gaseous IrCp(C2H4)(CO)⁺, doublet, cation of: carbonyl(cyclopentadienyl)(ethylene)iridium | ωB97X-D3(BJ) | Hirshfeld spin population on the ethylene ligand: 0.12 | Hirshfeld spin on the bound CO: 0.09